The (100) surface of Mo₃Al₈ [C2/m, no. 12] (13.5-Å-thick slab) was studied in r2SCAN, where its mean distance to the nearest neighbour equals 2.616 Å, its distance between the film's outermost nuclei equals 12.97 Å and its shortest distance between two atoms equals 2.540 Å.
The (100) surface of Sr₂GaSbP [P2₁/m, no. 11] (7.0-Å-thick slab) was studied in r2SCAN+SOC, where its density of states within about 0.2 eV of the Fermi level equals 0.278 states/eV per atom.
Within r2SCAN+D3(BJ), the (001) surface of VTaO₄ [P2₁/c, no. 14] (10.0-Å-thick slab) (remark: doubtful: it includes the strain energy of another functional's geometry) is found to have a surface energy of 1.70 J/m2.
Within HSE06, a slab model of the (110) surface of Na₂LiCoH₆ (thickness ≈ 7 Å, Cl substituted for the outermost H) (remark: doubtful: this k-mesh is coarse for a metal) is found to have a work function of 3.95 eV.
Within Stillinger-Weber (force field), ordered Hg₀.₇₅Zn₀.₂₅Se [I4̄2m, no. 121] is found to have an elastic constant C44 of 25.03 GPa, a Poisson's ratio (Hill average) of 0.332, a longitudinal speed of sound in a polycrystal of 3.295 km/s, a transverse speed of sound in a polycrystal of 1.653 km/s and an elastic Debye temperature of 184.6 K.
The Sr_Sc defect in ScCuZrSe₄ [Imma, no. 74] (1 of 4 replaced) was studied in HSE06, where its computed widest gap near the Fermi level equals 0.600 eV and its computed gap between filled and empty levels equals 0.000 eV.
Within r2SCAN+D3(BJ), the (100) surface of Zr₃GeO [Cmcm, no. 63] (5.3-Å-thick slab) is found to have a surface energy of 2.17 J/m2.
Within HSE03, LiLa₂MoO₆ [P2₁/c, no. 14] is found to have a computed widest gap near the Fermi level of 2.238 eV, a computed gap between filled and empty levels of 1.369 eV and a largest spin moment on one atom of 0.561 μB.
DyAgTe2 [P-421m] was studied in PBEsol+SOC, where its magnetic moment equals 1.19 μB/atom.
Within PBEsol, Ti₃TaNb₂Ru₆ [P3̄m1, no. 164] (remark: without LO-TO splitting) is found to have a highest zone-center phonon of 235 cm-1.
Within HSE06+D3, a free-standing 2D crystal of HfSn₂PtSe₈ [Cm, no. 8] (layer number N = 1) is found to have a mean distance to the nearest neighbour of 2.598 Å, a height between the outermost atoms of 3.202 Å, a lattice constant a of 3.758 Å and a lattice constant b of 12.77 Å.
Within PBEsol, the (010) surface of Ag₅Cu [Amm2, no. 38] (7.0-Å-thick slab) is found to have a work function of 4.35 eV.